DFT results

Ag2 Si2 Sr1 (I4/mmm) (under biaxial strain of +3% in the (001) plane) was studied in PBE+D3 (remark: doubtful), where its E_strained − E_unstrained equals 11.33 meV per atom.